First-principles data

[r2SCAN] MgZn7Se8 [F-43m], Mn on Zn's site, an ordered alloy, on the 4b site with 4 Se neighbours at a mean 2.47 Å: distance from the Mn atom to its nearest neighbour, Se (charge 0) = 2.55 Å, displacement of the Mn atom from the lattice site (charge 0) = 0.01 Å